Simulation summary

formula & symmetry & functional & result \\
\hline
Th2Ga2Te & R-3m & r²SCAN+rVV10 & n(Ga 4p) per atom summed over filled states 2.2; normalized first moment of the occupied Ga 4p projected density of states about E_F -3.21 eV; n(Te 5s) per atom summed over filled states 1.6; normalized first moment of the occupied Te 5s projected density of states about E_F -12.42 eV; n(Te 5p) per atom summed over filled states 4.2; normalized first moment of the occupied Te 5p projected density of states about E_F -4.22 eV \\
BaNd2CoO5 & Immm & r²SCAN+U & n(O 2p) per atom summed over filled states 5.0; occupied O 2p band center relative to the valence band maximum -2.56 eV \\
Sr6Rh2Pd & P-31m & r2SCAN & n(Rh 4d) per atom summed over filled states 9.2; normalized first moment of the occupied Rh 4d projected density of states about E_F -1.41 eV; n(Pd 4d) per atom summed over filled states 9.8; normalized first moment of the occupied Pd 4d projected density of states about E_F -2.61 eV \\
MgMoRh2 & P4/mmm & r2SCAN & n(Mo 4d) per atom summed over filled states 5.1; normalized first moment of the occupied Mo 4d projected density of states about E_F -2.79 eV; n(Rh 4d) per atom summed over filled states 8.4; normalized first moment of the occupied Rh 4d projected density of states about E_F -2.72 eV \\
C12H8CoN4O2 & P21/c & r²SCAN+rVV10 & n(N 2p) per atom summed over filled states 3.3; occupied N 2p band center relative to the valence band maximum -5.13 eV; n(H 1s) per atom summed over filled states 0.6; occupied H 1s band center relative to the valence band maximum -6.97 eV \\
CuNiSe4 & P21/c & r2SCAN & n(Cu 3d) per atom summed over filled states 9.6; normalized first moment of the occupied Cu 3d projected density of states about E_F -2.61 eV; n(Ni 3d) per atom summed over filled states 8.6; normalized first moment of the occupied Ni 3d projected density of states about E_F -2.72 eV; n(Se 4p) per atom summed over filled states 4.4; normalized first moment of the occupied Se 4p projected density of states about E_F -4.01 eV \\
Mg4CuGa & C2/c & r2SCAN & n(Cu 3d) per atom summed over filled states 9.8; normalized first moment of the occupied Cu 3d projected density of states about E_F -3.51 eV; n(Ga 4s) per atom summed over filled states 1.7; normalized first moment of the occupied Ga 4s projected density of states about E_F -6.24 eV; n(Ga 4p) per atom summed over filled states 3.7; normalized first moment of the occupied Ga 4p projected density of states about E_F -2.42 eV \\
Y3InS6 & Pnnm & r2SCAN & n(Y 4d) per atom summed over filled states 1.7; n(In 5s) per atom summed over filled states 0.9; occupied In 5s band center relative to the valence band maximum -6.26 eV; n(In 5p) per atom summed over filled states 1.6; n(S 3p) per atom summed over filled states 4.7; occupied S 3p band center relative to the valence band maximum -2.29 eV \\
Cs3Cd2Cl4F3 & Imm2 & r²SCAN+rVV10 & n(Cs 5p) per atom summed over filled states 6.0; occupied Cs 5p band center relative to the valence band maximum -5.72 eV; n(Cd 4d) per atom summed over filled states 10; occupied Cd 4d band center relative to the valence band maximum -5.89 eV; n(Cl 3p) per atom summed over filled states 5.7; occupied Cl 3p band center relative to the valence band maximum -0.95 eV \\
CrMnGaC & R3m & r2SCAN & n(Cr 3d) per atom summed over filled states 5.1; normalized first moment of the occupied Cr 3d projected density of states about E_F -2.64 eV; n(Mn 3d) per atom summed over filled states 5.6; normalized first moment of the occupied Mn 3d projected density of states about E_F -3.09 eV; n(Ga 4s) per atom summed over filled states 1.1; normalized first moment of the occupied Ga 4s projected density of states about E_F -6.86 eV \\
Hf2Zr4Al3N3 & C2/c & r2SCAN & n(Hf 5d) per atom summed over filled states 2.7; normalized first moment of the occupied Hf 5d projected density of states about E_F -2.93 eV; n(Zr 4d) per atom summed over filled states 2.8; normalized first moment of the occupied Zr 4d projected density of states about E_F -2.68 eV; n(Al 3p) per atom summed over filled states 2.2; normalized first moment of the occupied Al 3p projected density of states about E_F -2.54 eV \\
Zn4Ga3 & Immm & r2SCAN & n(Zn 3d) per atom summed over filled states 10; normalized first moment of the occupied Zn 3d projected density of states about E_F -7.90 eV; n(Ga 4s) per atom summed over filled states 1.4; normalized first moment of the occupied Ga 4s projected density of states about E_F -6.28 eV; n(Ga 4p) per atom summed over filled states 2.7; normalized first moment of the occupied Ga 4p projected density of states about E_F -4.36 eV \\
CrV2O5 & Cc & r²SCAN+U & n(Cr 3d) per atom summed over filled states 4.1; occupied Cr 3d band center relative to the valence band maximum -3.22 eV; n(V 3d) per atom summed over filled states 3.0; occupied V 3d band center relative to the valence band maximum -3.30 eV; n(O 2p) per atom summed over filled states 5.0; occupied O 2p band center relative to the valence band maximum -4.70 eV \\
ScNb3In2C2 & P3m1 & r2SCAN & n(Sc 3d) per atom summed over filled states 1.8; normalized first moment of the occupied Sc 3d projected density of states about E_F -2.27 eV; n(Nb 4d) per atom summed over filled states 4.1; normalized first moment of the occupied Nb 4d projected density of states about E_F -2.95 eV; n(In 5s) per atom summed over filled states 1.1; normalized first moment of the occupied In 5s projected density of states about E_F -5.62 eV \\
Nb6NiGa2 & P-62m & r2SCAN & n(Ga 4p) per atom summed over filled states 2.3; normalized first moment of the occupied Ga 4p projected density of states about E_F -2.51 eV \\
Zr5AgGe3 & P63/mcm & r2SCAN & n(Ge 4p) per atom summed over filled states 3.1; normalized first moment of the occupied Ge 4p projected density of states about E_F -2.76 eV \\